Computed values

formula; space group; case; theory; remark; result; expt.
Al₂SiS; I-42d; -; mBEEF; -; cell volume per atom 21.5 Å³/atom; -
AlZnMgCa; F-43m; 6 GPa; DFT-PBEsol; -; "N(E) within ~0.2 eV of E_F 0.282 states/eV per atom; average v_F 9.393 10⁵ m/s"; -
SiBr₃; R-3; 2 GPa; rVV10; -; minimum optical phonon frequency ω_min at the Γ point (imaginary modes negative) 38.88 cm^-1; -
WTi₂; I4/mmm; +1.5% biaxial strain parallel to (001); HISS; without LO-TO splitting; ω_max(Γ) 317 cm^-1; -
ZrNbMo; Imma; -; SevenNet-0 (machine-learned potential); -; incompressibility 165 GPa; -
W₃Nb₂Zr; P4/mmm; in the MoNb₂W₃ lattice; HISS; without LO-TO splitting; ω_max(Γ) 280 cm^-1; -
ordered Sc₀.₅In₀.₅N; C2/m; -; DD-RSH-CAM; -; calculated direct band gap 2.859 eV; -
Na2Te5; C2/m; -; DFT-PBEsol; -; N(E) within ~0.2 eV of E_F 0.147 states/eV per atom; -
MgNiSc; P-62m; -; PET-OMat-S (machine-learned potential); -; cell volume per atom 17.6 Å³/atom; -
ScIn2Te2S2; Cm; -; DFT (r2SCAN); -; minimum optical phonon frequency ω_min at the Γ point (imaginary modes negative) 17.16 cm^-1; -
FeSc₅S₆; P-31m; -; DFT (r2SCAN); not the ground state; formation enthalpy -1.85 eV atom⁻¹; -
Al₂GaN₂Sb; Cm; -; SCAN; -; N(E) within ~0.2 eV of E_F 0.150 states/eV per atom; -
Mg2Cd3Se3Te2; R3m; -; DFT-PBEsol; -; Debye temperature derived from elastic moduli 183.9 K; -
cubic CdF₂; -; -; DFT-PBEsol; -; incompressibility 108 GPa; bulk modulus 106 GPa
Ta2CSn; R-3m; -; DFT (r2SCAN); -; "(ρλ)_ab 9.969 10⁻¹⁶ Ω m²; ρ_0 × λ (∥ c) 8.151 10⁻¹⁶ Ω m²"; -
Al4BAs5; R3m; -; PET-OMat-S (machine-learned potential); without LO-TO splitting; ω_max(Γ) 615 cm^-1; -